{"compound": "MgY3Pd4", "space_group": "P4/mmm", "system": "neutral Y-on-Mg antisite, 32-atom cell", "method": "HSE", "electronic DOS in a window of about ±0.4 eV centered on the Fermi energy [states/eV per atom]": 0.440}
{"compound": "Se", "space_group": "Pm-3m", "experimental value": "Se (P3121): bulk modulus = 8.3 GPa (298 K)", "method": "WC", "bulk modulus B0 [GPa]": 79}
{"compound": "Ti4CoAl3", "space_group": "Cm", "method": "GGA-PBEsol", "mean atomic volume [A^3/atom]": 15.1}
{"compound": "delta-lithium aluminate(110)", "system": "9.6 Å slab", "method": "SCAN+rVV10", "remark": "doubtful: it includes the strain energy of another functional's geometry", "surface energy γ [J m⁻²]": 2.42}
{"compound": "TiGaAl", "space_group": "I41/amd", "method": "SG4", "mean atomic volume [A^3/atom]": 15.4}
{"compound": "Pb5SSe2Te2(100)", "space_group": "Imm2, no. 44", "system": "8.8 Å slab", "method": "GGA-PBEsol", "IP [eV]": 4.48}
{"compound": "Pt5Cu4", "space_group": "P1", "system": "Zn substituting for Cu (site 1 of 4), 1 in 16", "method": "r²SCAN", "electronic DOS in a window of about ±0.4 eV centered on the Fermi energy [states/eV per atom]": 0.732}
{"compound": "K2Li2SnTe4(110)", "space_group": "Fmm2, no. 42", "system": "4.3 Å slab", "method": "HSE", "CBM depth below vacuum [eV]": 3.45}
{"compound": "SrLaIr2Ga2(11-20)", "space_group": "P-3m1, no. 164", "system": "6.4 Å slab", "method": "r²SCAN", "work function Φ [eV]": 3.35}
{"compound": "BaZnIn(010)", "space_group": "C2/m, no. 12", "system": "5.0 Å slab", "method": "HSE", "electronic DOS in a window of about ±0.2 eV centered on the Fermi energy [states/eV per atom]": 0.665}
{"compound": "Y4PdNi(001)", "space_group": "C2/c, no. 15", "system": "5.1 Å slab", "method": "GGA-PBEsol", "surface energy γ [J m⁻²]": 1.02}
{"compound": "La6IrO12", "space_group": "R-3", "method": "r²SCAN", "lattice parameter a [angstrom]": 10.31, "unit-cell edge length c [angstrom]": 9.928}
{"compound": "Sc3Rh2In4", "space_group": "P-6", "system": "Al substituting for In (12-fold site), 1 in 12", "method": "GGA-PBEsol", "electronic DOS in a window of about ±0.4 eV centered on the Fermi energy [states/eV per atom]": 0.547}
{"compound": "RbCuTe3", "space_group": "C2/c", "method": "r²SCAN", "smallest interatomic separation [angstrom]": 2.621}
{"compound": "Nb5Ga3(101)", "space_group": "I4/mcm, no. 140", "system": "9.0 Å slab", "method": "GGA-PBEsol", "work function Φ [eV]": 4.15}
{"compound": "MgPdCuO4", "space_group": "Imma, no. 74", "system": "Au_{Cu}, 1 of 4 replaced", "method": "r²SCAN", "remark": "doubtful: the moment doesn't fit the electron count, so bands are partly filled on this k-mesh", "net magnetic moment of the simulation cell (spin only) [μ_B]": 2.566, "largest on-site spin moment [μ_B]": 0.672}
{"compound": "K2CdGeSe4", "space_group": "I-42m, no. 121", "method": "r²SCAN", "mean atomic volume [A^3/atom]": 27.8}
{"compound": "Mn2Rh3Ge(11-20)", "space_group": "P-3m1, no. 164", "system": "6.4 Å slab", "method": "HSE", "electronic DOS in a window of about ±0.2 eV centered on the Fermi energy [states/eV per atom]": 0.233, "spin polarisation in the vicinity of the Fermi level [%]": 11.86, "largest on-site spin moment [μ_B]": 4.400}
{"compound": "Ca2La2InSnGe4", "space_group": "P2/m, no. 10", "method": "MS2", "remark": "doubtful: it includes the strain energy of another functional's geometry", "heat of formation [eV per atom]": -0.73}
{"compound": "La2YIn3Se6", "space_group": "C2/m, no. 12", "method": "GGA-PBEsol", "bulk modulus B0 [GPa]": 39}
{"compound": "LiCl", "space_group": "P42/mnm", "system": "(101) surface, 10.1 Å film", "method": "LDA", "remark": "doubtful: it includes the strain energy of another functional's geometry", "surface energy γ [J m⁻²]": 0.30}
{"compound": "Li3NbO4", "space_group": "I-43m", "method": "HISS", "calculated largest Eg near the Fermi energy [eV]": 6.491, "calculated HOMO-LUMO gap [eV]": 6.491}
{"compound": "CsRbTlSb", "space_group": "Imm2", "system": "(010) surface, 6.2 Å film", "method": "r²SCAN", "calculated min. direct gap [eV]": 0.513}
{"compound": "Mg9Si5", "space_group": "P6_3/m, no. 176", "system": "Bi_{Si} (site 3 of 3), 1 of 10 replaced", "method": "HSE", "remark": "doubtful: it includes the strain energy of another functional's geometry", "substitution energy E_sub [eV]": 0.05}